With r2SCAN, we obtain for P3O7 [#62] a crystal density of 2.72 g cm⁻³, an energy relative to competing phases of 25 meV/atom and a crystal binding energy relative to isolated atoms of 5.05 eV per atom. With r2SCAN, we obtain for AlClF4 [P21/c] a crystal density of 2.80 g cm⁻³, an energy relative to competing phases of 115 meV/atom and a crystal binding energy relative to isolated atoms of 4.03 eV per atom. Calculations on KLaRuH6 [#216] with r2SCAN yield a crystal density of 4.42 g cm⁻³, an energy relative to competing phases of -61 meV/atom and a crystal binding energy relative to isolated atoms of 3.33 eV per atom. With r2SCAN, we obtain for Cu2TaAl [#156] a crystal density of 10.14 g cm⁻³, an energy relative to competing phases of 120 meV/atom, a crystal binding energy relative to isolated atoms of 4.96 eV per atom and a density of states at the Fermi level of 0.53 per eV per atom. Calculations on Sc2GaO4 [#160] with r2SCAN yield a crystal density of 3.97 g cm⁻³, an energy relative to competing phases of 140 meV/atom and a crystal binding energy relative to isolated atoms of 6.30 eV per atom. With r2SCAN, we obtain for MnNb2N3 [#63] a crystal density of 7.44 g cm⁻³, an energy relative to competing phases of 15 meV/atom, a crystal binding energy relative to isolated atoms of 6.16 eV per atom and a density of states at the Fermi level of 0.08 per eV per atom. Calculations on SrTiNb2N5 [#11] with r2SCAN yield a crystal density of 5.45 g cm⁻³, an energy relative to competing phases of -28 meV/atom, a crystal binding energy relative to isolated atoms of 6.19 eV per atom and a density of states at the Fermi level of 0.10 per eV per atom. With r2SCAN+rVV10, we obtain for CoAl2Se4 [#33] a crystal density of 4.29 g cm⁻³, an energy relative to competing phases of 6 meV/atom and a crystal binding energy relative to isolated atoms of 4.12 eV per atom. With r2SCAN+U, we obtain for MnFe(PO4)2 [#26] a crystal density of 3.65 g cm⁻³ and an energy relative to competing phases of 11 meV/atom. Calculations on Na2MgAs2 [#127] with r2SCAN+rVV10 yield a crystal density of 3.30 g cm⁻³, an energy relative to competing phases of 135 meV/atom, a crystal binding energy relative to isolated atoms of 2.58 eV per atom and a density of states at the Fermi level of 0.09 per eV per atom. Calculations on Sc2TiAl [#123] with r2SCAN yield a crystal density of 3.38 g cm⁻³, an energy relative to competing phases of 59 meV/atom, a crystal binding energy relative to isolated atoms of 4.32 eV per atom and a density of states at the Fermi level of 0.61 per eV per atom. Calculations on Ni3Mo2N4 [#166] with r2SCAN yield a crystal density of 6.30 g cm⁻³, an energy relative to competing phases of 213 meV/atom, a crystal binding energy relative to isolated atoms of 5.01 eV per atom and a density of states at the Fermi level of 0.67 per eV per atom. Calculations on HfPt3In5 [#156] with r2SCAN yield a crystal density of 11.34 g cm⁻³, a crystal binding energy relative to isolated atoms of 4.62 eV per atom and a density of states at the Fermi level of 0.408 per eV per atom. With r2SCAN, we obtain for AlHf3N5 [C2/m] a crystal density of 9.40 g cm⁻³, an energy relative to competing phases of 19 meV/atom and a crystal binding energy relative to isolated atoms of 6.98 eV per atom. With r2SCAN+rVV10, we obtain for Ni2CuC2 [#166] a crystal density of 7.26 g cm⁻³, an energy relative to competing phases of 138 meV/atom, a crystal binding energy relative to isolated atoms of 5.74 eV per atom and a density of states at the Fermi level of 0.57 per eV per atom. Calculations on P3N5 [Pnnm] with r2SCAN yield a crystal density of 3.58 g cm⁻³, an energy relative to competing phases of 173 meV/atom and a crystal binding energy relative to isolated atoms of 4.51 eV per atom. As measured, P3N5 (γ, Imm2) has a density of 3.65 g/cm³. With optB86b-vdW, we obtain for Mg2Si2Te3 [#166] a crystal density of 4.38 g cm⁻³, an energy relative to competing phases of 85 meV/atom and a density of states at the Fermi level of 0.05 per eV per atom. Calculations on Ni2NbO5 [Cc] with r2SCAN+U yield a crystal density of 5.67 g cm⁻³ and an energy relative to competing phases of 82 meV/atom. With r2SCAN, we obtain for Co10GeB3 [Fm-3m] a crystal density of 8.36 g cm⁻³, an energy relative to competing phases of 61 meV/atom, a crystal binding energy relative to isolated atoms of 5.06 eV per atom and a density of states at the Fermi level of 1.08 per eV per atom. Calculations on CsKCoH3 [C2/m] with r2SCAN yield a crystal density of 2.23 g cm⁻³, an energy relative to competing phases of 211 meV/atom, a crystal binding energy relative to isolated atoms of 2.25 eV per atom and a density of states at the Fermi level of 0.22 per eV per atom. Calculations on SrRu2S5 [#12] with r2SCAN yield a crystal density of 4.51 g cm⁻³, an energy relative to competing phases of 354 meV/atom, a crystal binding energy relative to isolated atoms of 4.43 eV per atom and a density of states at the Fermi level of 0.31 per eV per atom. Calculations on Cu2SiO3 [#63] with r2SCAN yield a crystal density of 4.01 g cm⁻³, an energy relative to competing phases of 142 meV/atom and a crystal binding energy relative to isolated atoms of 5.12 eV per atom. With r2SCAN, we obtain for Au3IrOF4 [#2] a crystal density of 10.55 g cm⁻³, an energy relative to competing phases of 29 meV/atom and a density of states at the Fermi level of 0.17 per eV per atom. With r2SCAN+U, we obtain for CuMg3Ni2O6 [#8] a crystal density of 5.21 g cm⁻³ and an energy relative to competing phases of 47 meV/atom. With r2SCAN, we obtain for BaCoTe3 [#14] a crystal density of 5.97 g cm⁻³, an energy relative to competing phases of 147 meV/atom, a crystal binding energy relative to isolated atoms of 3.52 eV per atom and a density of states at the Fermi level of 0.20 per eV per atom. With r2SCAN, we obtain for CaCN2 [#58] a crystal density of 2.41 g cm⁻³ and a crystal binding energy relative to isolated atoms of 5.82 eV per atom. As measured, CaCN2 (R-3m) has a density of 2.29 g/cm³ (given as specific gravity). Calculations on InOF [#11] with r2SCAN+rVV10 yield a crystal density of 6.64 g cm⁻³ and a crystal binding energy relative to isolated atoms of 4.43 eV per atom. In experiments on InOF (Fddd), the density is 6.6 g/cm³. Calculations on FrRbPa2Te6 [Fm-3m] with r2SCAN+rVV10 yield a crystal density of 6.18 g cm⁻³ and an energy relative to competing phases of 26 meV/atom. Calculations on CaMgGe2 [P21/m] with r2SCAN yield a crystal density of 3.79 g cm⁻³, an energy relative to competing phases of 89 meV/atom, a crystal binding energy relative to isolated atoms of 3.33 eV per atom and a density of states at the Fermi level of 0.20 per eV per atom. Calculations on MgPNS2 [Pna21] with r2SCAN+rVV10 yield a crystal density of 2.45 g cm⁻³, an energy relative to competing phases of 95 meV/atom and a crystal binding energy relative to isolated atoms of 4.15 eV per atom. With r2SCAN, we obtain for Nd2Tb4O9 [P2/m] a crystal density of 8.26 g cm⁻³. With r2SCAN, we obtain for Eu2Si [#62] a crystal density of 6.35 g cm⁻³, an energy relative to competing phases of -5 meV/atom, a crystal binding energy relative to isolated atoms of 3.59 eV per atom and a density of states at the Fermi level of 0.32 per eV per atom.